DFT results

crystal & case & functional & q_Ru (Hirshfeld, product 1) [e] & length of the newly formed C–H bond in the second product [Å] & C-H Mayer BO (bond formed, product 2) & Hirshfeld charge on C in the second product [e] \\
\hline
gas-phase abstraction Ru(CH2CHCH2)2(cod) + CH3 → Ru(cyclo[CH2CH2CHCHCH2CHCHCH])(CH2CHCH2)2 + CH4 & cod: 1,5-cyclooctadiene & ωB97X-D3(BJ) & 0.39 & 1.10 & 1.00 & -0.17 \\